DFT results

1. PbCd2SSe2 in Cm: PET-OMat-S+D3(BJ) (machine-learned potential) (remark: without LO-TO splitting) highest Γ-point phonon frequency 272 1/cm
2. Cu4ZnAl in P-1: PET-OMat-S (machine-learned potential) (remark: without LO-TO splitting) highest Γ-point phonon frequency 294 1/cm
3. Mg3MoN3 in Cmcm: PET-OMAD-S (machine-learned potential) (remark: without LO-TO splitting) highest Γ-point phonon frequency 836 1/cm
4. Al6NP4As in P3m1: SevenNet-l3i5 (machine-learned potential) (remark: without LO-TO splitting) highest Γ-point phonon frequency 633 1/cm
5. Ca2NbO4 in I4/mmm: DFT (PBEsol) (remark: without LO-TO splitting) highest Γ-point phonon frequency 687 1/cm
6. MnNi2Co in I4/mmm: MEAM (force field) (remark: without LO-TO splitting) highest Γ-point phonon frequency 292 1/cm
7. PtGe4 in P3121: SevenNet-0 (machine-learned potential) (remark: without LO-TO splitting) highest Γ-point phonon frequency 194 1/cm
8. K2AuLiTe2 in C2/m: PET-OMat-S (machine-learned potential) (remark: without LO-TO splitting) highest Γ-point phonon frequency 471 1/cm
9. InSbTe4 in P-1: SevenNet-l3i5 (machine-learned potential) (remark: without LO-TO splitting) highest Γ-point phonon frequency 149 1/cm
10. C4H7BrINS2 in Cc, at 12 GPa: r2SCAN+D3(BJ) (remark: without LO-TO splitting) highest Γ-point phonon frequency 3261 1/cm
11. ScRh2PtB in P4/mmm: PET-OMat-S (machine-learned potential) (remark: without LO-TO splitting) highest Γ-point phonon frequency 610 1/cm
12. LiCuSe in P63/mmc: r2SCAN meta-GGA (remark: without LO-TO splitting) highest Γ-point phonon frequency 337 1/cm
13. In3Al2As4Sb in R3m: SevenNet-l3i5 (machine-learned potential) (remark: without LO-TO splitting) highest Γ-point phonon frequency 346 1/cm
14. Na2MgI4 in Cmmm: PET-OMAD-S+D3(BJ) (machine-learned potential) (remark: without LO-TO splitting) highest Γ-point phonon frequency 233 1/cm
15. TaTiSi in P4/nmm: HISS (remark: without LO-TO splitting) highest Γ-point phonon frequency 410 1/cm
16. C20H13Br2As in P-1: rVV10 (remark: without LO-TO splitting) highest Γ-point phonon frequency 3116 1/cm
17. YNb2Al4 in I4/mmm: optB88-vdW (remark: without LO-TO splitting) highest Γ-point phonon frequency 366 1/cm
18. C12H12O4 in C2/m, at 4.5 GPa: HSE06+D3(BJ) (remark: without LO-TO splitting) highest Γ-point phonon frequency 3283 1/cm
19. Co2FeAl4 in I4mm: DFT (PBEsol) (remark: without LO-TO splitting) highest Γ-point phonon frequency 360 1/cm
20. TiIrRhCd in F-43m: PET-MAD-S 1.6 (machine-learned potential) (remark: without LO-TO splitting) highest Γ-point phonon frequency 211 1/cm
21. PbFI, sheet, +1% uniaxial strain in its plane, at right angles to a shortest lattice vector: DFT (PBEsol) (remark: without LO-TO splitting) highest Γ-point phonon frequency 328 1/cm
22. C26H12F6P2S4 in P-1: r2SCAN+D3(BJ) (remark: without LO-TO splitting) highest Γ-point phonon frequency 3223 1/cm
23. Y2Sb in P4/nmm: DFT (PBEsol) (remark: without LO-TO splitting) highest Γ-point phonon frequency 184 1/cm
24. NbPt6Sn in P4/mmm: MACE-MPA-0 (machine-learned potential) (remark: without LO-TO splitting) highest Γ-point phonon frequency 199 1/cm